Simulation summary

With HSE06+D3, we obtain for C5H5ClIN [P21/m] (-2.25% uniaxial strain along [001], other dimensions held) an electron effective mass m* of 2.67 m_e. Calculations on Sr3Fe2O4I2 [I4/mmm, no. 139] with PBEsol+DMFT yield a maximum long-time d-shell magnetic moment in the paramagnetic phase of 3.824 Bohr magnetons and a largest instantaneous d-electron local moment of 3.860 Bohr magnetons. Calculations on gamma-MoC [P-6m2] (+1% uniaxial strain along [1-100]) with LDA yield an average volume per atom of 10.0 Å³ per atom. With r²SCAN, we obtain for Ta4Fe3 [P6/mmm, no. 191] a crystal density of 14.09 g/cm3, an average nearest-neighbor distance of 2.573 Å, a cell parameter a of 4.880 Å, a lattice constant c of 5.094 Å and an average nearest-neighbor distance at the 12-coordinate Fe site of 2.703 Å.